| Compound | Space group | Case | experiment | Theory | Remark | Result |
|---|---|---|---|---|---|---|
| VNiGa2(110) slab | #123 | film thickness 5.7 Å | - | PBEsol | doubtful | magnetization M 0.19 Bohr magnetons per atom |
| BeZn3SeTe3(010) slab | #8 | film thickness 8.3 Å | - | HSE06 | - | theoretical Eg (direct) 2.899 eV |
| CaPt3Al2 | #191 | neutral vacancy on the Pt sublattice, supercell of 36 atoms | - | PBEsol | - | D(E) averaged from about 0.4 eV below to about 0.4 eV above EF 0.317 states/eV per atom |
| Na2MnTeO6 | #146 | substitutional Cr on the Mn site, 1-in-4 replacement | - | EV93 | - | net spin magnetic moment per cell 11 μ_B; maximum atom-resolved spin moment 2.779 μ_B |
| CdZn5O6 | #12 | neutral vacancy on the Zn sublattice (site 3 of 3), supercell of 24 atoms | - | r2SCAN | - | avg. 1NN radial relaxation around the defect (+ outward, − inward) 0.176 Å; maximum displacement of a host atom from its unrelaxed position 0.196 Å |
| SrAu2Al2 | - | (100) slab, approximately 9 Å thick, indexed in the unit cell of the ordered structure | - | HSE06 | - | work function φ 3.69 eV |
| Pd3Ni3Ag2AuIn6 | #146 | - | - | HSE06 | - | D(E) averaged from about 0.4 eV below to about 0.4 eV above EF 0.376 states/eV per atom; alloy formation enthalpy from the P3m1 parent compounds PdNiAuIn2 and PdNiAgIn2 1.180 meV per atom |
| Pb7S2Se2Te3 | #12 | neutral vacancy on the Pb sublattice (site 1 of 4), supercell size: 42 atoms, reference: pure elements | - | r2SCAN | - | defect formation energy 2.35 eV |
| TiRu | - | (110) slab, roughly 9 angstroms thick | - | r²SCAN+rVV10 | - | theoretical band-gap energy 0.00 eV |
| VPdTe4 | - | substitutional Bi on the vanadium site in a sheet, 1-in-6 replacement | - | HSE06 | doubtful | work function φ 4.92 eV |
| In2Al3As5 | #8 | - | - | mBEEF | - | electron effective mass m* 0.09 m0 |
| PdAgSn4(101) slab | #123 | film thickness 3.8 Å | - | HSE06 | doubtful | D(E) averaged from about 0.2 eV below to about 0.2 eV above EF 0.395 states/eV per atom |
| Ta2NbV3N6 | #174 | neutral vacancy on the Ta sublattice (site 2 of 2), supercell of 36 atoms | - | HSE06 | - | D(E) averaged from about 0.4 eV below to about 0.4 eV above EF 0.183 states/eV per atom |
| Rb2RhF6 | #164 | neutral vacancy on the Rb sublattice, supercell of 27 atoms | - | r2SCAN | - | theoretical widest DOS gap near the Fermi level EF 2.187 eV; theoretical energy gap between occupied and unoccupied states 0.000 eV |
| Zr2S3Se | #12 | atomically thin sheet, 1 monolayer | - | rVV10 | - | theoretical Eg (direct) 0.916 eV |
| In2AlPAs2 | #119 | - | - | HSE06 | - | theoretical Eg (direct) 1.438 eV |
| CaTl2Br4 | #2 | neutral vacancy on the Tl sublattice, supercell of 35 atoms | - | vdW-DF3-opt2 | - | theoretical widest DOS gap near the Fermi level EF 3.163 eV; theoretical energy gap between occupied and unoccupied states 0.000 eV |
| CdHg2SeTe2 | Imm2 | (100) surface, 11.3 Å film | - | HISS+SOC | - | ionisation energy 5.59 eV |
| IrRh2Pt | R-3m | (11-20) surface, 12.2 Å film | - | HSE06 | - | D(E) averaged from about 0.2 eV below to about 0.2 eV above EF 0.903 states/eV per atom |
| PdAgZn2(110) slab | #225 | film thickness 8.7 Å | - | MACE-MPA-0 (machine-learned potential) | - | γ_surf 0.92 J/m^2 |
| magnesium heptaboride | #74 | - | - | LAK | doubtful: it includes the strain energy of another functional's geometry | formation energy per atom -0.14 eV atom⁻¹ |
| corundum-type vanadium sesquioxide | #167 | - | ordered moment = 1.2 μB (for V) | rSCAN | - | D(E) averaged from about 0.4 eV below to about 0.4 eV above EF 0.502 states/eV per atom; spin polarisation near the Fermi level 99.13 %; maximum atom-resolved spin moment 1.893 μ_B |
| InGa3Al2N3AsP2 | #1 | - | - | HSE06 | doubtful: it includes the strain energy of another functional's geometry | alloy formation enthalpy from the R3 parent compounds Ga4Al2N3AsP2 and In4Al2N3AsP2 47.42 meV per atom |
| TaTe3 | P21/m | - | - | r²SCAN+D3(BJ)-ATM+SOC | - | theoretical band-gap energy 0.00 eV |
| layered hexagonal MgMoN2 | - | substitutional Cr on the Mg site, 1-in-8 replacement | - | DD-r²SCANH | doubtful: the run may have ended in a false, metastable or unconverged electronic or spin state | theoretical widest DOS gap near the Fermi level EF 0.367 eV |
| W3MoS7Se | #6 | neutral W antisite on the S site (site 5 of 7), supercell of 24 atoms | - | PBEsol | - | theoretical widest DOS gap near the Fermi level EF 0.214 eV; theoretical energy gap between occupied and unoccupied states 0.000 eV |
| Sc6Au5Ga(010) slab | #65 | film thickness 7.1 Å | - | HISS | doubtful | D(E) averaged from about 0.2 eV below to about 0.2 eV above EF 0.483 states/eV per atom |
| NbFeB4 | P6/mmm | Ru substituting for Fe, 1 in 4 | - | PBEsol | - | D(E) averaged from about 0.4 eV below to about 0.4 eV above EF 0.375 states/eV per atom |
| CsLiCdO2 | #12 | neutral vacancy on the Cd sublattice, supercell of 30 atoms | - | HSE12s | - | theoretical widest DOS gap near the Fermi level EF 1.395 eV; theoretical energy gap between occupied and unoccupied states 0.349 eV; net spin magnetic moment per cell 2 μ_B; maximum atom-resolved spin moment 0.848 μ_B |
| scheelite zirconium germanate | - | substitutional Ni on the Zr site, 1-in-4 replacement | - | HSE06 | - | length of lattice vector a 4.798 Å; unit-cell parameter c 10.67 Å; average distance from the dopant site to its 8 nearest neighbors 2.193 Å; lattice volume change on a per-atom basis -1.623 % |
| Fe11CoB4 | #6 | - | - | r2SCAN | - | D(E) averaged from about 0.4 eV below to about 0.4 eV above EF 0.518 states/eV per atom; spin polarisation near the Fermi level -45.77 %; maximum atom-resolved spin moment 2.717 μ_B; alloy formation enthalpy from the Pnma parent compounds Fe3B and Co3B 8.764 meV per atom |
| Zn2SnGeAs4(100) slab | #82 | film thickness 5.7 Å | - | HSEsol | - | theoretical band-gap energy 0.46 eV |